formula; space group; case; theory; remark; result
Ti2Nb3Mo3; Pmm2, #25; biaxial ε∥ = +2.4%, (010) plane; r2SCAN; -; "longest distance from Nb to its first shell of neighbours 3.455 Å; strain normal to the (010) plane -3.127 %"
HfSeS; P-3m1, #164; (0001) plane strained biaxially by +3%, remaining dimensions unchanged; PBE+D3(BJ); -; "mean distance to the nearest neighbour 2.631 Å; shortest distance from Se to its first shell of neighbours 2.682 Å; longest distance from Se to its first shell of neighbours 2.683 Å"
ZrCo6Ge3Si3; P-6m2, #187; -; r2SCAN; -; density of states within about 0.4 eV of the Fermi level 0.563 states/eV per atom
CuZnO2; R3m, #160; -; MACE-MPA-0 (machine-learned potential); -; "shear modulus (Hill average) 23.04 GPa; Young's modulus (Hill average) 64.95 GPa; elastic constant C11 171.2 GPa; elastic constant C12 106.5 GPa; elastic constant C13 84.22 GPa; elastic constant C33 182.0 GPa"
GeBiSb3Te7; P3m1, #156; uniaxially strained by -2.4% along [1-100], zero transverse strain; PBE0@PBE; doubtful: the step to a band edge, which was taken from another method's bands, may not hold here; computed smallest direct gap 0.664 eV
In2NSb; P3m1, #156; -; LDA; -; density of states within about 0.2 eV of the Fermi level 0.347 states/eV per atom
hafnium titanate (HfTiO4); C2/m, #12; -; PBEsol; doubtful; hole mass (harmonic mean over directions) 1.899 m_e
IrNiGe2; Pmn21; +2% biaxial strain in the (001) plane; PBE; -; "lattice constant a 3.705 Å; lattice constant b 5.496 Å; lattice constant c 6.001 Å; density 10.77 g/cm³; mean distance to the nearest neighbour 2.438 Å; shortest distance from Ir to its first shell of neighbours 2.440 Å"
BaSrO2; R-3m, #166; +0.75% shear deformation between [0001] and [11-20]; LDA; -; computed smallest direct gap 2.282 eV
MgPbZr2S6; Pmm2, #25; biaxial ε∥ = +0.5%, (100) plane; PBEsol; -; "energy relative to the unstrained cell 0.295 meV/atom; mean in-plane stress, positive in tension 0.353 GPa"
TaZr3C2Ge2; Cmm2, #35; -; SevenNet-0 (machine-learned potential); -; volume 20.2 Å³ per atom
MgZnO2; R3m, #160; -; r2SCAN; doubtful: it includes the strain energy of another functional's geometry; energy relative to the P3m1 order with 17% unlike pairs -6.973 meV/atom
TiSSe; P-3m1; on the lattice of HfSSe; HSE06; -; computed smallest direct gap 0.386 eV
buetschliite (K2CaC2O6); -; -; LDA; -; mean electron effective mass 1.06 electron masses
LiCoAl2; Fm-3m, #225; -; PBE; -; "density 3.956 g/cm³; mean distance to the nearest neighbour 2.537 Å; lattice constant a 5.860 Å; mean distance from the Li site to its 8 nearest neighbours 2.537 Å"
WCo2; P-3m1; -; PBE; doubtful; volume 12.5 Å³ per atom
SrRuS3; Pm-3m, #221; -; MS2; -; "density of states within about 0.2 eV of the Fermi level 0.583 states/eV per atom; spin polarisation near the Fermi level -60.88 %; largest spin moment on one atom 1.511 μB"
SnGeSeTe; P4mm, #99; -; PBEsol; doubtful: the gap is so narrow that the bands may be crossed or inverted; computed band gap 0.07 eV
Li4NbCu3O8; C2/m, #12; -; revPBE; -; computed band gap 0.00 eV
CaY2CrO6; R-3, #148; -; PET-OMat-S (machine-learned potential); -; volume 13.1 Å³ per atom
NaLiNb2O6; R3, #146; biaxial ε∥ = +1.6%, (11-20) plane; HSE06@PBE; -; computed smallest direct gap 5.007 eV
TaNb2BiO10; Amm2, #38; using the TaNb2VO10 cell parameters; PBE; -; mean electron effective mass 0.98 electron masses
Li4ZrCO6; C2; at 16 GPa; r2SCAN+SOC; -; volume 9.0 Å³ per atom
SrAl2Se4; Cccm; on the lattice of SrGa2Se4; vdW-DF-cx; -; mean electron effective mass 0.21 electron masses